formula; case; functional; remark; log10 of the uptake rate on Mo(110) over that on Si3N4 (150 °C)
bare Mo(110) versus amorphous Si3N4 with 4.3 NH2 and 4.3 NH per nm²; "initial uptake of Mo(CO)6 after the inhibitor butanoic acid (100 Pa; a full layer wherever it stays), precursor at 10 Pa"; transition-state theory on optB88-vdW//r²SCAN+rVV10 (no better than guessing on published processes); "r2SCAN+rVV10 missed its lab check on sticking probabilities; first steps on ideal surfaces, not a film's selectivity; one patch of a glass that a learned potential made; the slab has a lower form; this approach missed its lab check on selectivity; uptake on Mo(110) is rough"; -9.4